Calculated properties

Compound, Symmetry, System, Theory, Remark, Result
surface step AlH2* + NiCl2* → AlH2Cl* + NiCl* on the aluminum-terminated (100) face of NiAl, -, -, optB88-vdW//rev-vdW-DF2, this method puts whole depositions too far uphill, "reaction energy relative to isolated adsorbed species, without coadsorbate interactions 0.03 eV"
otherwise H-saturated Ge(110), -, "reaction Si3H8(g) → Si3H7* + H* (dissociative adsorption) at two bonded surface atoms (bare Ge and bare Ge), 1.36 nm² simulation cell", r²SCAN+rVV10, this method missed its lab check on barriers; a lower path may exist, "E_a from the adsorbed state 0.82 eV; E_TS − E(separated reactants) 0.32 eV; reverse barrier height E_b,rev 2.12 eV; overall reaction barrier, maximum energy rise from any state to a subsequent state 0.82 eV"
interstitial F in the subsurface of Si-terminated TaSi2(10-12), -, "5 F adatoms per cell (4.9 nm⁻²), the most weakly bound one moved to its preferred site between 2.15 and 4.3 Å deep while the rest remain adsorbed", r²SCAN+rVV10 on rescaled rev-vdW-DF2 geometries, the same calculation in rev-vdW-DF2 missed its lab check on pure metals; a host atom moved far off its site, energy referenced to fluorine adsorbed on the surface 3.74 eV
free-standing (101) slab of tetragonal (P42/nmc) Hf0.5Zr0.5O2 with 6 cation layers, -, "indexed on a 3.6 × 3.6 × 5.2 Å cell, Hf and Zr in alternate planes, 1×2 cell, bare, doped with 2 Y for Hf and 1 O vacancy per 90 Å² cell, dopants in the outermost cation layer at the face with the lower vacuum level before doping", r²SCAN+rVV10, not checked against measurements; the doped film is only metastable; the k-mesh can miss a band edge, ionization energy of the face with the higher pre-doping vacuum level 7.30 eV; IE on the side of the slab with the lower vacuum level before doping 6.89 eV; electron affinity at the face with the higher vacuum level before doping 2.71 eV; electron affinity at the face with the lower pre-doping vacuum level 2.30 eV; calculated band-gap energy (counting any surface states) 4.59 eV
non-crystalline In–Ga–Zn oxide with [In]:[Ga]:[Zn] = 3:2:1, -, "In atom (neighbours O at 2.14, 2.14, 2.15, 2.40 and 2.49 Å; H at 1.80 Å; nearest metal In at 3.16 Å; 1.8 Å from the defect) at an O vacancy holding one H (charge +1; as H on metal; the missing O was bonded to 3 In; nearest metals In at 2.0 Å, In at 2.5 Å, In at 3.2 Å, In at 3.3 Å and Ga at 3.5 Å)", DFT (r2SCAN), "such values missed their lab check, which had only other elements; a learned potential made the glass", ¹¹⁵In NQCC (C_Q) -325 MHz; asymmetry η_Q of the quadrupole coupling tensor 0.28
the aqueous cleavage of the Hf-O bond of Hf(OH)3-OHf(OH)3 (a cluster model of HfO2) by H2PO4⁻, -, "3 further explicit waters, etchant at 1 mol/L, a path on which the metal first binds the new group", LC-ωPBE-D3(BJ)/SMD//B3LYP-D4, "this method missed its lab check; the metal has fewer neighbors than in many solids, so may react far more easily than its film; the metal may hold too few waters; ωB97M-V's barriers on metals are below measured ones; forms with a further bridge, which can be much lower, were left out", "maximum Gibbs energy rise from the reactants or any minimum to a later transition state at 25 °C 43.1 kJ/mol; log10 k (Eyring, per bond, k in s⁻¹, 25 °C, 1 M etchant) 5.2"
process H2O2 + SnF3(OSi(OH)3) → SnF3(OOH) + Si(OH)4 in the aqueous phase, -, "solutes in molecular (undissociated) form, 1 M in pure water, implicit solvation only", DLPNO-CCSD(T)/CBS//B3LYP-D4 plus ωB97M-V/SMD solvation, checked against only a few measurements, reaction free energy at 25 °C 23.9 kJ/mol
single Br atom on suspended graphene containing a Stone–Wales defect, -, translocation transition state, rev-vdW-DF2 on r²SCAN+rVV10 geometries, bonds of the sheet break open, M_tot (spin) 1 Bohr magnetons
"freestanding (111)-oriented Hf0.5Zr0.5O2 thin film 5 cation layers thick, cut from the ferroelectric orthorhombic Pca2_1 phase", -, "polar c axis, alternate Hf and Zr layers, O-rich positive face and O-poor negative face, 1 O²⁻ added and 1 O²⁻ removed respectively per 45 Å² cell", r²SCAN+rVV10, not checked against measurements, "avg. O bond length (O CN = 4, positive polar face) 2.17 Å; average Bader charge of 4-fold coordinated O on the positive polar surface -1.34 e"
4H-SiC, P63mc, "Al on Si's site next to O on C's site, in its lowest form at each charge", hybrid DFT (HSE06), not checked against measurements, "shift of the defect formation energy on -1.5% hydrostatic volume change, q = -1, Fermi level pinned at the valence band maximum 122 meV; shift of the defect formation energy on +1.5% hydrostatic volume change, q = -1, Fermi level pinned at the valence band maximum -124 meV; change in defect formation energy at -2% biaxial strain in the (001) plane for charge state -1, with the Fermi level at the VBM 126 meV; change in defect formation energy at +2% biaxial strain in the (001) plane for charge state -1, with the Fermi level at the VBM -461 meV; change in defect formation energy at -1% strain under uniaxial stress along [100] for charge state -1, most favorable orientation, Fermi level at the VBM -74 meV; change in defect formation energy at +1% strain under uniaxial stress along [100] for charge state -1, most favorable orientation, Fermi level at the VBM -195 meV"
amorphous Ga-Zn oxide (Ga:Zn = 1:2), -, "Ga atom (with a share of the trapped electrons; neighbours O at 1.86, 1.92 and 1.96 Å; nearest metal Ga at 2.48 Å; 1.73 Å from the defect) at an O vacancy (charge 0; the missing O was bonded to 3 Ga; nearest metals Ga at 1.4 Å, Ga at 1.7 Å, Ga at 2.4 Å, Zn at 3.4 Å and Zn at 3.7 Å)", DFT (r2SCAN), "such values missed their lab check; a learned potential made the glass; includes a lasting rearrangement of the glass; the sign means little, as η is near 1", quadrupole interaction constant C_Q of the ⁷¹Ga nucleus 22.5 MHz; asymmetry η_Q of the quadrupole coupling tensor 0.92
wurtzite AlN, -, "Al-on-N antisite defect (AlN), total spin moment of 1 μB in the +3 charge state and 0 μB in the +2 charge state, with a metastable structure in the +2 charge state", hybrid DFT (HSE06), "one charge is never the lowest (negative U); such barriers missed their lab check, and real ones can be far lower", "E_b,n (classical, CC diagram, q = +3 before capture) 2.03 eV; Marcus electron-capture barrier, q = +3 1.53 eV; E_b,p (classical, CC diagram, q = +2 before capture) 0.96 eV; hole capture barrier from Marcus theory (initial charge state +2) 0.82 eV"
bare β-Si3N4(0001), -, "F atom (in F3W; bonded to W, and to Si of the surface) of the adsorbed product of the step WF5* → WF4* + F* (earlier: WF6 dissociates at its bond to F), coverage 0.67 per nm²", r²SCAN on r²SCAN+rVV10 geometries, "the surface is metastable, as it has a lower form; the product may have lower forms", ground-state Bader charge of F -0.83 e; Bader charge of F with the core hole (hole charge included) -0.05 e; increase in the adsorbate's Bader electron population with the core hole (an overestimate of the charge transfer) 0.27
silicon nitride wet-etch step in which aqueous HF with HCl breaks the Si-N bond of the model cluster Si(NH2)F2-NHSiH3, -, "extra explicit H2O: 3, etchant: 1 mol/L, preassociated, mechanism: associative", ωB97M-V/C-PCM//B3LYP-D4, this method missed its lab check, Gibbs free energy of TS4 (Si–N cleavage and H transfer) relative to the separated reactants at 25 °C -49.4 kJ/mol; G(product complex) − G(separated reactants) at 25 °C -116.0 kJ/mol
bilayer of PtSSe (S-Pt-Se from the bottom) in AbC CaB stacking, -, "site order: bottom to top, uppercase = anion", HSE06-D3(BJ) on r²SCAN+rVV10 geometries, "not checked against measurements; sensitive to the layer spacing, which this method didn't relax", relative energy with respect to AbC AbC stacking 208.25 meV per unit cell
the reaction CO2* → CO* + O* on Ir(211) precovered with 7.3 CO per nm², -, 1.09 nm² cell, harmonic transition-state theory on optB88-vdW//rev-vdW-DF2, "the same calculation in rev-vdW-DF2 missed its lab check on clean surfaces' barriers; the layer rearranges into a higher form than its reference, and a lower one may exist; the layer has a lower arrangement that the search missed; the barrier may be too high, as the path starts above the reactants' lowest state; counts from the reactant's rearranged layer", "log10 k_b (s⁻¹ per site, unit coverages) at 300 °C -1.8"
zinc blende AlN with Zn on 8.33% of the cation sites and Sn on 8.33% of the cation sites, -, "stress-free, one quasi-random Al40Zn4Sn4N48 cell", HSE06 on r²SCAN+rVV10 geometries, not checked against measurements, energy relative to the wurtzite phase 24.8 meV per formula unit
α-AlF3(01-12) at its sixfold site, -, "reaction Al(tfac)2* + F* → Al vacancy + AlF(tfac)2(g) (tfac = trifluoroacetylacetonate) at a top Al atom (originally bonded to 6 F), 1.92 nm² cell", ωB97M-V//r²SCAN+rVV10, not checked against measurements; a state may be metastable, E_des(etch product) 5.93 eV
SnCl4 precursor or reactant on an unpassivated monoclinic HfO2(-111) surface, -, "adsorbed as the whole molecule, 0.76 per square nanometre", r²SCAN+rVV10, not checked against measurements, binding energy to the surface (negative if bound) -2.85 eV
the aqueous oxidation of the Cd-Te bond of Cd(OH)(H2O)2-TeH (a cluster model of CdTe) by Br2, -, "3 further explicit waters, etchant at 1 mol/L, multistep oxidation", LC-ωPBE-D3(BJ)/SMD//B3LYP-D4, "this method missed its lab check; rough, as its top isn't a saddle; the metal has fewer neighbors than in many solids, so may react far more easily than its film; the metal may hold too few waters; ωB97M-V's barriers on metals are below measured ones", "maximum Gibbs energy rise from the reactants or any minimum to a later transition state at 25 °C 8.7 kJ/mol; log10 k (Eyring, per bond, k in s⁻¹, 25 °C, 1 M etchant) 11.3"
aqueous [La(C2H3O2)(OH)(H2O)7]⁺, -, "capped square antiprismatic, singlet, ligand bound by 1 carboxyl O; ligand, in any protonation state: acetate", B3LYP-D4/C-PCM with 12 explicit outer waters, -, La–O(ligand carboxyl) bond distance (mean) 2.674 Å; mean lanthanum–oxygen distance for coordinated OH⁻ 2.526 Å; average La–O_w bond distance 2.696 Å; number of hydrogen bonds donated to outer-sphere water molecules 12; H-bond count with outer waters (solute as acceptor) 8
α-cristobalite SiO2(101) surface with 4.9 single silanol groups per nm², -, "band of the C-C stretch of CH2 bonded to two C (mixed with the rock of CH2 bonded to two C; the 2nd highest in wavenumber of 4 such; one mode per cell) at the reacting site after the step O-H* + Ir(EtCp)(cod) → O-Ir(cod)* + EtCpH (cod = 1,5-cyclooctadiene), slab model with a cell area of 1.6 nm²", r²SCAN+rVV10, the product may have lower forms, d_avg of the bonds involved in the stretching mode 1.528 Å; bond-parallel Cartesian force constant k_∥ between the two bonded atoms 17.2 eV/Å²; relative contribution of the named vibration to the band 28 %
"heavily tin-doped GaP (F-43m, 1.5×10²¹ dopant atoms/cm³ on 6.25% of the gallium sites)", -, "periodically doped with neutral impurities, r2SCAN cell parameters from before doping, excluding SOC", DFT (r2SCAN), not checked against measurements, CBM-referenced L-valley energy of the dopant-free host 0.186 eV; doping-induced shift of the L valley relative to the conduction band edge 0.013 eV; E_c(Γ) − E_CBM in the undoped host 0.485 eV; change from undoped to doped in the band-edge-referenced energy of the conduction valley at k = 0 0.009 eV
GaAlAs2 (P-4m2) doped with beryllium to 6.8×10²⁰ cm⁻³ (6.25% of the gallium sites), -, "ordered alloy, periodically repeated neutral dopants, lattice constants fixed at the undoped r2SCAN values, no SOC", LAK on r²SCAN geometries, not checked against measurements, "host-core-aligned shift of the valence band maximum (VBM) with doping 0.063 eV; fraction of spectral weight preserved at the valence band edge 99 %; Be contribution to the valence band maximum 0.7 %; CBM energy of the doped crystal relative to the pristine CBM, after alignment at the host cores 0.071 eV; conduction-band-edge spectral weight after doping 94 %; Be character of the CBM 0.4 %"
clean wurtzite ZnO(10-10), -, "surface Zn atom (bonded to 3 O, and to N of the adsorbate; level with the adsorbate-free surface's top heavy atom; one of 2 alike) beside the adsorbed product of the step ZrCp(NMe2)3 → Zr(C5H5)(NMe2)2* + NMe2*, surface concentration Γ = 0.75 nm⁻²", r²SCAN+rVV10, the product may have lower forms, minimum Zn–O bond length 1.90 Å; d_max(Zn–O) 2.15 Å; r(Zn_surf–N_ads) 2.02 Å
amorphous gallium zinc oxide with an atomic Ga:Zn ratio of 1:1, -, "O atom (bonded to 3 Ga; 3.33 Å from the defect) at interstitial H (charge -1; as a hydroxyl; nearest metals Zn at 2.2 Å, Zn at 2.4 Å, Ga at 2.5 Å, Ga at 3.0 Å and Ga at 3.0 Å)", DFT (r2SCAN), "not checked against measurements; a learned potential made the glass; metals trap two of the electrons; includes a lasting rearrangement of the glass; without the cell's charged background, about 0.2 eV higher per unit of positive charge; with the core hole its sign may differ", "O 1s XPS binding energy shift (initial-state approximation) referenced to the mean of all O sites in the defect-free film 0.66 eV; O 1s binding energy shift without final-state effects, relative to the same atom in the absence of the defect 0.28 eV"
shorted capacitor of polar (Pca21) ZrO2 (001) on Ti-ended TiN(111) and under Mo(110), -, "8 cation planes thick, rock-salt TiN and bcc Mo strained to fit the film, abrupt single-domain model, polarization counted from cubic fluorite, polarized away from the top interface, planes counted from the interface that the polarization points away from", r²SCAN+rVV10, not checked against measurements, "layer-projected DOS at the Fermi energy, cation layer 7 0.075 per eV per cation; layer-projected DOS at the Fermi energy, cation layer 8 0.35 per eV per cation"
"SiH2(CH3)(N(CH3)2) + Al(CH3)3 → SiH(CH3)2(N(CH3)2) + AlH(CH3)2 (gas phase, ligand exchange)", -, -, transition-state theory with Eckart tunneling on PBE0-D3(BJ)//ωB97X-D3(BJ), not checked against measurements, base-10 logarithm of the limiting high-pressure rate constant k_∞ in cm³ molecule⁻¹ s⁻¹ at 100 °C -21.6; base-10 logarithm of the limiting high-pressure rate constant k_∞ in cm³ molecule⁻¹ s⁻¹ at 200 °C -20.4; base-10 logarithm of the limiting high-pressure rate constant k_∞ in cm³ molecule⁻¹ s⁻¹ at 300 °C -19.5; base-10 logarithm of the limiting high-pressure rate constant k_∞ in cm³ molecule⁻¹ s⁻¹ at 400 °C -18.9
non-crystalline In–Ga–Zn oxide with [In]:[Ga]:[Zn] = 1:1:4, -, "O atom (bonded to 1 In, 1 Ga and 1 Zn; 2.96 Å from the defect) at interstitial H (charge +1; as a hydroxyl; nearest metals Zn at 2.4 Å, Ga at 2.4 Å, Zn at 2.6 Å, In at 2.7 Å and Ga at 3.3 Å)", DFT (r2SCAN), such values missed their lab check; a learned potential made the glass; includes a lasting rearrangement of the glass, ¹⁷O QCC (C_Q) 4.75 MHz; asymmetry η_Q of the quadrupole coupling tensor 0.53
beta-Ga2O3, C2/m, "Be on Ga's site next to S on O's site, charge -1, on the Ga site with 4 O at 1.84 to 1.87 Å and the O site with 3 Ga at 1.84 to 1.94 Å, atom: Be with 3 O at 1.62 to 1.68 Å and 1 S at 2.13 Å, part of the defect", PBEsol ΔSCF on r²SCAN geometries, "such values missed their lab check, which had only other elements", Be 1s core-level shift with respect to Be_Ga in the -1 charge state -0.22 eV
[Mn(C2H8N2)(H2O)4]²⁺(aq) ⇌ [Mn(C2H8N2)(OH)(H2O)3]⁺(aq) + H⁺(aq), -, "ligand, in any protonation state: ethylenediamine", PBE0-D3(BJ)/SMD//B3LYP-D4 with 12 explicit outer waters, the same calculation in ωB97M-V/SMD missed its lab check; the method's mean absolute error on like measurements is 2.2 log units; a structure keeps a stray imaginary mode, −log K_a at 25 °C 6.9
atomic H adsorbed on Al-terminated RuAl(100) precovered with 2.5 Me-amd per nm², -, "1.61 nm² cell, Me-amd: N,N'-dimethylacetamidinate", RPBE//rev-vdW-DF2, the same calculation in rev-vdW-DF2 missed its lab check on clean surfaces, reaction energy of formation from gaseous H2 -0.23 eV